DFT results

According to scalar-relativistic MP2, a pair of neutral Ne and Os atoms in vacuum (ΔE = E_pair − ΣE_atom, lowest electronic state identified) (remark: not checked against measurements; lacks spin-orbit coupling, which matters here) has an interaction energy (1.5 Å apart) of 9.177 eV, an interaction energy (1.6 Å apart) of 6.384 eV, an interaction energy (1.8 Å apart) of 2.944 eV, an interaction energy (2 Å apart) of 1.489 eV, an interaction energy (2.2 Å apart) of 0.813 eV and an interaction energy (2.4 Å apart) of 0.458 eV.
According to r2SCAN+rVV10, the band of the umbrella of CH3 bonded to Si (3 modes per cell) at the reacting site after the step SiMe3(NMe2) → SiMe3* + NMe2* on adsorbate-free (0001) surface of the α polymorph of Al2O3 (1.4 nm² supercell) (remark: not checked against measurements; the product may have lower forms) has an infrared intensity (per cell, field normal to the surface) of 19 km/mol.
According to harmonic transition-state theory on r2SCAN+rVV10//rev-vdW-DF2, the step in which adsorbed Ir(C2H5)Cl2 and adsorbed H react to give adsorbed IrCl2 and adsorbed C2H6 on Ir(111) (remark: the same calculation in rev-vdW-DF2 missed its lab check on barriers) has a log10 of the forward rate constant in s⁻¹ (200 °C, per site at unit coverages) of 5.0, a log10 of the forward rate constant in s⁻¹ (300 °C, per site at unit coverages) of 6.4 and a log10 of the forward rate constant in s⁻¹ (400 °C, per site at unit coverages) of 7.4.
At the scalar-relativistic MP2 level, a pair of neutral C and Hg atoms in vacuum (ΔE = E_pair − ΣE_atom, lowest electronic state identified) (remark: not checked against measurements) shows an interaction energy (0.2 Å apart) of 7569.5 eV, an interaction energy (0.25 Å apart) of 4688.0 eV, an interaction energy (0.3 Å apart) of 3076.5 eV, an interaction energy (0.35 Å apart) of 2079.5 eV, an interaction energy (0.4 Å apart) of 1451.8 eV and an interaction energy (0.45 Å apart) of 1046.8 eV.
At the RPBE-D3//r2SCAN+rVV10 level, the NO/β-Si3N4(0001) adsorption system with site densities of 6.0 per nm² for NH2 and 6.0 per nm² for NH (molecular adsorbate, areal density 0.67 nm⁻²) (remark: not checked against measurements) shows an adsorption energy (negative if bound) of -0.18 eV.
At the r2SCAN-D4//ωB97X-D3(BJ) level, the reactant complex of the gas-phase reaction HfCpCl3 + cyclo[NHSiH2NHSiH2] → Hf(NHSiH2NHSiH2Cl)CpCl2 (singlet; second reactant: a molecular model of a silazane ring of two Si; surface modeled: silicon nitride) (remark: not checked against measurements; a structure keeps a stray imaginary mode) shows an enthalpy at 298 K relative to the separated reactants of -52.8 kJ/mol.
At the transition-state theory with Eckart tunneling on PW6B95-D3(BJ)//ωB97X-D3(BJ) level, the ligand-exchange reaction MoF6 + Al(N(CH3)2)3 → Mo(N(CH3)2)F5 + Al(N(CH3)2)2F in the gas phase (remark: not checked against measurements; overstated, as the saddle lies below the reactants) shows a log10 of the rate constant in cm³ molecule⁻¹ s⁻¹ (100 °C, high-pressure limit) of -10.4, a log10 of the rate constant in cm³ molecule⁻¹ s⁻¹ (200 °C, high-pressure limit) of -11.2, a log10 of the rate constant in cm³ molecule⁻¹ s⁻¹ (300 °C, high-pressure limit) of -11.7 and a log10 of the rate constant in cm³ molecule⁻¹ s⁻¹ (400 °C, high-pressure limit) of -12.1.
According to r2SCAN ΔSCF on HSE06 geometries, a Si atom (bonded to 4 O at 1.53 to 1.69 Å; 1.5 Å from the defect's centre; 3.7 Å into the amorphous SiO2 from the interface at the Si face (0001) of 4H-SiC) at an O dangling bond (backed by one Si) (charge -1; 3.4 Å into the amorphous SiO2 from the interface at the Si face (0001) of 4H-SiC) in a stack of SiO2 on the polar faces of 4H-SiC (remark: atoms' shifts narrowly missed their lab check; one small model of the interface; the frozen core made Si's shifts 12% too large in test molecules; includes this model's interface dipole) has a core-level Si 2p binding-energy shift (relative to the mean line inside the 4H-SiC without the defect) of -0.25 eV.